Simulation summary

## tetragonal Cd₃Pt₄Hg (I4/mmm), with the lattice vectors of Cd₃Pt₄Zn
HSE12 results
DOS near EF (about ±0.2 eV): 0.162 states/eV per atom

## tetragonal NbVIr₂ (P4/mmm)
PET-OMat-S (machine-learned potential) results
mean atomic volume: 15.0 Å³ per atom

## tetragonal Pt₄GeSi (P4/mmm)
MACE-MPA-0 (machine-learned potential) results
incompressibility: 167 GPa

## triclinic CH₂P₄ (P1)
rVV10 results
mass per unit volume: 1.725 g/cm3
average nearest-neighbour interatomic distance: 1.568 Å
a: 4.090 Å
lattice parameter b: 6.137 Å
cell parameter along the c axis: 6.246 Å
P-site bond distance averaged over the first neighbor shell: 1.975 Å

## Ni2B (I4/mcm), -1% biaxial strain in the (001) plane
optB88-vdW results
DOS near EF (about ±0.2 eV): 0.579 states/eV per atom

## rhombohedral NaRuF₆ (R3̄), +0.5% (0001) biaxial strain
r²SCAN results
remark: without LO-TO splitting
highest optical phonon frequency at Γ: 660 1/cm

## Pb2MgSnSe4 (P2/m), +0.75% uniaxial strain along [010]
CHGNet 0.3.0 (machine-learned potential) results
mean atomic volume: 27.1 Å³ per atom

## CaLaS2 (R-3m), on the lattice of CaYS2
r²SCAN results
basal-plane ρe-ph at room temperature: 21.70 μΩ-cm
c-axis ρe-ph at room temperature: 27.69 μΩ-cm
λ: 0.339
electron MFP at room temperature: 7.814 nm

## orthorhombic IrAl₇ (Pmmm)
HSE12s results
DOS near EF (about ±0.2 eV): 0.264 states/eV per atom

## tetragonal K₂FeGeTe₄ (I4̄2m), +0.5% uniaxial strain parallel to [001]
r²SCAN results
mean atomic volume: 33.0 Å³ per atom

## orthorhombic SnSi₅ (Imm2)
WC results
remark: doubtful: it includes the strain energy of another functional's geometry
formation energy per atom: 0.07 eV/atom

## orthorhombic SO₂Cl₂ (Fdd2)
optB88-vdW results
mean atomic volume: 20.7 Å³ per atom

## tetragonal LiZn₂InO₄ (I4̄2m)
r²SCAN results
hole effective mass mh* harmonically averaged over directions: 0.727 m_e

## cubic FrCsTiCl₆ (F4̄3m)
GGA-PBEsol results
electron effective mass m*: 2.52 m_e

## antiperovskite Ni₃InN
GGA-PBEsol results
remark: without LO-TO splitting
highest optical phonon frequency at Γ: 533 1/cm

## wurtzite MnO (P6₃mc)
HISS results
remark: not the ground state
lowest zone-center optical phonon frequency (negative if imaginary): 109.7 1/cm

## layered LiMoO2 (R-3m)
HSE06 results
mean atomic volume: 8.8 Å³ per atom

## CsNa2Bi (Pmmn)
r²SCAN results
mean atomic volume: 41.2 Å³ per atom

## rhombohedral Y₃ScO₆ (R3̄), +2% uniaxial strain parallel to [112̄0]
HSE06 results
calculated lowest direct bandgap: 6.182 eV

## trigonal YZrAu₂Ge₂ (P3m1)
MACE-MPA-0 (machine-learned potential) results
lowest zone-center optical phonon frequency (negative if imaginary): 67.44 1/cm

## Ru2CoAl4 (R-3m), +2% uniaxial strain along [11-20]
r²SCAN results
cell parameter along the c axis: 19.85 Å
mass per unit volume: 6.147 g/cm3
average nearest-neighbour interatomic distance: 2.496 Å
shortest center-to-vertex distance in the Co coordination polyhedron: 2.498 Å
longest Co–X distance (X = first-shell neighbor): 2.582 Å
mean lateral strain ε_lat: -0.557 %

## trigonal MgZnO₂ (P3m1), -1% (0001) biaxial strain
rigid-ion Morse (force field) results
strain energy: 1.210 meV per atom
mean biaxial stress (tension positive): -1.671 GPa

## AgAl3As2Te2 (P-4m2), -1.6% biaxial strain in the (100) plane
r²SCAN results
strain energy: 5.070 meV per atom
mean biaxial stress (tension positive): -1.929 GPa

## ZnV2Ga4 (I4/mmm)
PET-OMAD-S (machine-learned potential) results
formation energy per atom: -0.07 eV/atom

## rock-salt InP
GGA-PBEsol results
DOS near EF (about ±0.2 eV): 0.531 states/eV per atom
Fermi velocity averaged over the Fermi surface: 7.500 10⁵ m/s
shear modulus (VRH average): 39.53 GPa
VRH Young's modulus: 102.7 GPa
elastic modulus C11: 174.2 GPa
elastic modulus C12: 40.92 GPa
measured: InP (F-43m): shear modulus = 33 GPa, Young's modulus = 89 GPa

## KLiCdSe2 (P3m1)
GGA-PBEsol results
elastic modulus C13: 17.34 GPa
elastic modulus C33: 47.26 GPa
elastic modulus C44: 17.78 GPa
Voigt-Reuss-Hill Poisson ratio ν_VRH: 0.263
longitudinal sound velocity vl (polycrystalline): 3.609 km/s
S-wave velocity of the polycrystalline material: 2.045 km/s

## triclinic Ta₁₀NiIr (P1̄)
PET-OMat-S (machine-learned potential) results
remark: doubtful: the cell and its end members may not have kept one structure
Ta₅Ir–Ta₅Ni mixing energy (C2/m endmembers as reference): -0.502 meV per atom

## hexagonal Ti₂PtNiAl₂ (P6̄m2)
EAM (force field) results
elastic modulus C44: 10.97 GPa
Voigt-Reuss-Hill Poisson ratio ν_VRH: 0.401
longitudinal sound velocity vl (polycrystalline): 4.276 km/s
S-wave velocity of the polycrystalline material: 1.739 km/s
θD^el: 233.4 K

## Be2Cd2HgTe5 (R3m)
GGA-PBEsol results
lowest zone-center optical phonon frequency (negative if imaginary): 17.34 1/cm

## tetragonal YCuMg₅ (P4/mmm)
HSE06 results
elastic modulus C33: 79.94 GPa
elastic modulus C44: 32.37 GPa
Voigt-Reuss-Hill Poisson ratio ν_VRH: 0.262

## rhombohedral Bi2Se3 (R-3m), -3% uniaxial strain along [0001]
LDA results
strain energy: 3.542 meV per atom
σ_uniaxial (tensile > 0): -1.419 GPa

## tetragonal NbCoSi₂ (P4/nmm)
PBEsol+DMFT results
maximum PM-phase persistent d-shell moment: 0.110 μB
max. d-shell μ_inst: 1.720 μB
quasiparticle mass enhancement factor m*/mb: 1.220